Computed values

Sr2AsPF2 (Pm) was studied in optB88-vdW, where its electronic DOS in a window of about ±0.4 eV centered on the Fermi energy equals 0.159 states/eV per atom.

The (110) surface plane of HfTa4Ir5 (P4/mmm) (8.1 Å film) was studied in DFT (PBEsol), where its electronic DOS in a window of about ±0.2 eV centered on the Fermi energy equals 0.853 states/eV per atom.

Bi substituting for Te (site 1 of 2) in Cd6SSe3Te2 (Pm) (1 in 8) was studied in MACE-MPA-0 (machine-learned potential), where its energy of substitution equals 1.53 eV.

Within DFT (PBEsol), the (10-11) surface plane of Mg6Pt2Ag (P-3m1) (14.4 Å film) is found to have a work function of 3.76 eV.

Within r²SCAN+rVV10, a freestanding sheet of ScInS3 (Cmc21) (2 layers) is found to have a directionally averaged hole effective mass (harmonic mean) of 1.242 m0.

Within DFT (r2SCAN), the (100) surface plane of HfNbAg (P4/nmm) (8.5 Å film) is found to have a mean distance to the closest neighbouring atom of 2.807 Å, a slab thickness between the outermost nuclei of 6.969 Å and a smallest interatomic separation of 2.693 Å.

The (100) surface plane of BaAg3In (I4mm) (7.5 Å film) was studied in DFT (r2SCAN), where its mean distance to the closest neighbouring atom equals 2.879 Å, its slab thickness between the outermost nuclei equals 5.359 Å and its smallest interatomic separation equals 2.706 Å.

Within r²SCAN+SOC, a substitutional Sb impurity at the Ti site (Sb_Ti) in C54-TiSi2 (1 in 12) (remark: doubtful: it includes the strain energy of another functional's geometry) is found to have an energy of substitution of 5.66 eV.

A substitutional Si impurity at the Ge site (Si_Ge) (4-fold site) in Sr2Pt4AlGe3 (P-4m2) (1 in 12) was studied in DFT (r2SCAN), where its energy of substitution equals -0.30 eV.

Within DFT (PBEsol), Hg substituting for B (site 1 of 5) in MgB7 (Imma) (1 in 28) is found to have an energy of substitution of 7.10 eV.

Within hybrid DFT (HSE06), a neutral Cu vacancy in MgCu2SbS4 (I-42m) (32-atom cell, from the pure elements) (remark: doubtful: it includes the strain energy of another functional's geometry) is found to have an E_form of 0.56 eV.

CaZrV2O8 (I-4m2) was studied in vdW-DF, where its theoretical max. energy gap near E_F equals 2.530 eV and its theoretical energy gap between occupied and unoccupied states equals 2.530 eV.

Within DFT (r2SCAN), a neutral Ti vacancy (site 2 of 3) in HfTi5N4 (P-1) (30-atom cell, from the pure elements) is found to have an E_form of 3.05 eV.

WSeS (Cm) was studied in DFT (r2SCAN) (remark: doubtful: it includes the strain energy of another functional's geometry), where its mixing energy relative to WS2 and WSe2 in the R3m structure equals -0.081 meV atom⁻¹.

Within hybrid DFT (HSE06), antiperovskite Ti3AlC is found to have an electronic DOS in a window of about ±0.4 eV centered on the Fermi energy of 0.453 states/eV per atom.

W3Mo2Ni (Amm2) was studied in HISS, where its theoretical band gap E_g equals 0.00 eV.